DFT results

[RPBE] tetragonal CdAs2 (#98), (001) plane strained biaxially by -2.4%: strain energy = 6.265 meV per atom, ⟨σ∥⟩ (tension positive) = -1.204 GPa
[PET-OMAD-S (machine-learned potential)] ZrTe (P-6m2), +1.2% uniaxial strain along [0001]: strain energy = 1.520 meV per atom, uniaxial stress (+ tensile, − compressive) = 1.717 GPa
[DFT-PBEsol] wurtzite InN (P63mc), +3.6% uniaxial strain along [11-20], other dimensions held: strain energy = 12.23 meV per atom, uniaxial stress (+ tensile, − compressive) = 7.305 GPa
[Tersoff (force field)] wurtzite GaN (P63mc), -2.25% biaxial strain in the (0001) plane, other dimensions held: strain energy = 19.02 meV per atom, ⟨σ∥⟩ (tension positive) = -12.49 GPa
[optB88-vdW] rock salt SrSe, (001) plane strained biaxially by +1.5%: strain energy = 4.693 meV per atom, ⟨σ∥⟩ (tension positive) = 1.555 GPa
[DFT-r2SCAN] fcc Ag, (001) plane strained biaxially by +0.75% (remark: doubtful: the k-mesh, or the interpolation on it, may be too coarse): strain energy = -0.459 meV per atom, ⟨σ∥⟩ (tension positive) = -0.034 GPa
[SCAN] tetragonal K2PdBr4 (#123), uniaxially strained by +1% along [001]: strain energy = 0.138 meV per atom, uniaxial stress (+ tensile, − compressive) = 0.177 GPa
[DFT-PBE] GaAlN2 (R3m), +1% uniaxial strain along [1-100], other dimensions held: strain energy = 1.258 meV per atom, uniaxial stress (+ tensile, − compressive) = 3.551 GPa